Calculated properties

NiAl in Pm-3m, under a constant hydrostatic pressure of 8 GPa, in tension along [100], other stresses relaxed, stress and strain counted from the hydrostatic state by r²SCAN -> distance between the Ni-Ni neighbours that the load stretches most (at 0% tensile strain) 2.821 Å, distance between the Ni-Ni neighbours that the load stretches most (at 1% tensile strain) 2.850 Å, distance between the Ni-Ni neighbours that the load stretches most (at 2.5% tensile strain) 2.892 Å, distance between the Ni-Ni neighbours that the load stretches most (at 5% tensile strain) 2.963 Å, distance between the Ni-Ni neighbours that the load stretches most (at 7.5% tensile strain) 3.033 Å, distance between the Ni-Ni neighbours that the load stretches most (at 10% tensile strain) 3.104 Å
orthorhombic NiSi in Pnma, MnP structure, setting with c > a > b, under uniaxial compressive stress along [010] by r²SCAN -> distance between the Ni-Ni neighbours that the load stretches most (at 0% compressive strain) 2.644 Å, distance between the Ni-Ni neighbours that the load stretches most (at 0.8% compressive strain) 2.653 Å, distance between the Ni-Ni neighbours that the load stretches most (at 2% compressive strain) 2.666 Å, distance between the Ni-Ni neighbours that the load stretches most (at 3% compressive strain) 2.679 Å, distance between the Ni-Ni neighbours that the load stretches most (at 4% compressive strain) 2.692 Å, distance between the Ni-Ni neighbours that the load stretches most (at 4.5% compressive strain) 2.701 Å